Simulation summary

When the reaction SiCl2N(C(CH3)(NCH(CH3)2))(CH(CH3)2)* → SiClN(C(CH3)(NCH(CH3)2))(CH(CH3)2)* + Cl* on Ni/Si-terminated NiSi(111) is calculated with harmonic transition-state theory on rev-vdW-DF2 (remark: this method missed its lab check on barriers; the barrier may be too low, as DFT didn't follow the whole path), the log10 of the forward rate constant in s⁻¹ (200 °C) is 9.3, the log10 of the forward rate constant in s⁻¹ (300 °C) is 9.8 and the log10 of the forward rate constant in s⁻¹ (400 °C) is 10.2.
When the decomposition of surface-bound CH3CH2C(O)CCCHCHCH to surface-bound CH3CH2C(O)CCCHCHC and hydrogen adatom on Mo(321) is calculated with harmonic transition-state theory on rev-vdW-DF2 (remark: this method missed its lab check on barriers), the log10 of the forward rate constant in s⁻¹ (200 °C) is 7.5, the log10 of the forward rate constant in s⁻¹ (300 °C) is 8.5, the log10 of the forward rate constant in s⁻¹ (400 °C) is 9.1 and the log10 of the backward rate constant in s⁻¹ (300 °C, per site at unit coverages) is 3.0.